{"compound": "perovskite SrHfS3", "space_group": "Pnma", "method": "DFT-r2SCAN", "modulus of elasticity in shear [GPa]": 43.3, "Young's modulus of elasticity [GPa]": 110, "negative ratio of transverse to axial strain": 0.27, "crystallographic density D_x [g/cc]": 5.17, "bulk modulus [GPa]": 78.1, "A_U": 0.31}
{"compound": "cubic Gd₄IrCd", "space_group": "F4̄3m", "method": "DFT-r2SCAN", "modulus of elasticity in shear [GPa]": 28.6, "Young's modulus of elasticity [GPa]": 74.4, "negative ratio of transverse to axial strain": 0.30, "crystallographic density D_x [g/cc]": 9.58, "bulk modulus [GPa]": 61.4, "A_U": 0.01}
{"compound": "monoclinic Hf₂CuGa₃", "space_group": "Cm", "method": "DFT-r2SCAN", "modulus of elasticity in shear [GPa]": 72.3, "Young's modulus of elasticity [GPa]": 184, "negative ratio of transverse to axial strain": 0.27, "crystallographic density D_x [g/cc]": 10.7, "bulk modulus [GPa]": 134, "A_U": 0.88}
{"compound": "orthorhombic RhGa₃", "space_group": "Cmcm", "method": "DFT-r2SCAN", "modulus of elasticity in shear [GPa]": 41.0, "Young's modulus of elasticity [GPa]": 110, "negative ratio of transverse to axial strain": 0.34, "crystallographic density D_x [g/cc]": 8.33, "bulk modulus [GPa]": 102, "A_U": 4.0}
{"compound": "Nb2GaC", "space_group": "R-3m", "method": "DFT-r2SCAN", "modulus of elasticity in shear [GPa]": 77.3, "Young's modulus of elasticity [GPa]": 202, "negative ratio of transverse to axial strain": 0.31, "crystallographic density D_x [g/cc]": 7.61, "bulk modulus [GPa]": 176, "A_U": 0.61, "lab value": "Nb2GaC (P63/mmc): density = 7.73 g/cm³"}
{"compound": "tetragonal Mg₅Ag₄Sn", "space_group": "P4/mmm", "method": "DFT-r2SCAN", "modulus of elasticity in shear [GPa]": 19.6, "Young's modulus of elasticity [GPa]": 53.3, "negative ratio of transverse to axial strain": 0.36, "crystallographic density D_x [g/cc]": 5.83, "bulk modulus [GPa]": 63.5, "A_U": 2.4}
{"compound": "hexagonal Mg₆NiIn₂", "space_group": "P6̄2m", "method": "DFT-r2SCAN", "modulus of elasticity in shear [GPa]": 24.6, "Young's modulus of elasticity [GPa]": 63.3, "negative ratio of transverse to axial strain": 0.29, "crystallographic density D_x [g/cc]": 3.89, "bulk modulus [GPa]": 48.6, "A_U": 0.34}
{"compound": "triclinic C₂H₈AgN₂O₄Re", "space_group": "P1̄", "method": "r2SCAN+rVV10", "modulus of elasticity in shear [GPa]": 8.9, "Young's modulus of elasticity [GPa]": 23.7, "negative ratio of transverse to axial strain": 0.33, "crystallographic density D_x [g/cc]": 3.84, "bulk modulus [GPa]": 21.5, "A_U": 1.3}
{"compound": "hexagonal Y₆Ni₂₀P₁₃", "space_group": "P6̄", "method": "DFT-r2SCAN", "modulus of elasticity in shear [GPa]": 81.5, "Young's modulus of elasticity [GPa]": 211, "negative ratio of transverse to axial strain": 0.29, "crystallographic density D_x [g/cc]": 6.83, "bulk modulus [GPa]": 170, "A_U": 0.02}
{"compound": "orthorhombic SrAg₂ZnAl", "space_group": "Imm2", "method": "DFT-r2SCAN", "modulus of elasticity in shear [GPa]": 16.5, "Young's modulus of elasticity [GPa]": 45.4, "negative ratio of transverse to axial strain": 0.37, "crystallographic density D_x [g/cc]": 5.99, "bulk modulus [GPa]": 59.5, "A_U": 0.65}
{"compound": "hexagonal Ca₆Sn₂Ge", "space_group": "P6̄2m", "method": "DFT-r2SCAN", "modulus of elasticity in shear [GPa]": 26.1, "Young's modulus of elasticity [GPa]": 63.6, "negative ratio of transverse to axial strain": 0.22, "crystallographic density D_x [g/cc]": 3.30, "bulk modulus [GPa]": 37.7, "A_U": 0.11}
{"compound": "orthorhombic TiPdIn", "space_group": "Cmcm", "method": "DFT-r2SCAN", "modulus of elasticity in shear [GPa]": 43.4, "Young's modulus of elasticity [GPa]": 117, "negative ratio of transverse to axial strain": 0.34, "crystallographic density D_x [g/cc]": 8.55, "bulk modulus [GPa]": 124, "A_U": 1.5}